- α-Al2O3, Cl–C defect pair (Cl_O–C_Al), charge +1, spin 1/2, about C1 symmetry, nucleus: O with 1 C at 1.35 Å and 2 Al at 1.87 to 2.17 Å, 1.35 Å from the atom with the most spin: HSE06 PAW-sphere p spin population of the atom 0.030 electrons
- baddeleyite-type HfO2, Y–N defect pair (Y_Hf–N_O), charge +3, spin 1/2, on the O site with 3 Hf at a mean 2.08 Å, about C1 symmetry, nucleus: O with 4 Hf at 2.12 to 2.26 Å, 2.53 Å from the atom with the most spin: HSE06 PAW-sphere p spin population of the atom 0.014 electrons